MoB-type BW; r2SCAN; formation energy: -0.4 eV/atom; vs lab value: formation enthalpy -63 kJ/mol (α, tetragonal Bg α-MoB-type, 298 K)
BiCsTe$_{2}$ (R-3m); r2SCAN; formation energy: -0.7 eV/atom
Ba$_{2}$GeS$_{4}$ (P2$_{1}$/m); DD-r2SCANH with spin-orbit coupling; excess of the least direct gap over the band gap by DD-r2SCANH: 0.00 eV
Sc3IrO6 (R-3), interstitial F; the study of a defect (r2SCAN, against HSE06's band edges, with one trapped carrier's self-interaction removed); defect's formation energy in mid-gap, under the growth that favours it: 0.55 eV; interstitial's formation energy in mid-gap, from its element: -2.75 eV
ordered Hf$_{1.5}$Zr$_{0.5}$C (R-3m), (10-17) face; r2SCAN; surface energy: 2.5 J/m2
AgAsO$_{3}$ (R-3), (11-26) face; r2SCAN; surface energy: 0.5 J/m2
As$_{4}$Ge$_{2}$HgZn (I-4); HSE06; calculated least direct gap: 0.46 eV; calculated band gap with spin-orbit coupling: 0.34 eV
O$_{14}$Pb$_{5}$Ti$_{5}$ (P1), (122) face; PBEsol (remark: perhaps lowered by a distortion); surface energy: 0.8 J/m2